Computed values

Calculations on C24H30F8N2O6 [P-1] with r2SCAN+rVV10 yield an electron density-of-states effective mass of 5.3 m₀, a conduction-band effective DOS at 300 K of 3.1e+20 per cm³, a ΔE to next CB of 0.03 eV, a hole density-of-states effective mass of 17 m₀, an effective valence band density of states (300 K) of 1.8e+21 per cm³ and a splitting of the top two valence bands of 0.09 eV.
With r2SCAN+rVV10, we obtain for C12H18N4O [P-1] an electron density-of-states effective mass of 5.5 m₀, a conduction-band effective DOS at 300 K of 3.2e+20 per cm³, a ΔE to next CB of 0.04 eV, a hole mass of 7.0 m₀, a hole density-of-states effective mass of 9.1 m₀ and an effective valence band density of states (300 K) of 6.9e+20 per cm³.